At the r²SCAN level, the substitutional-interstitial Ti-H pair (Ti on the Ir site) in Ir in #225 (108-site supercell) shows a distance between the titanium and hydrogen atoms in the most energetically favorable arrangement found of 2.04 Å.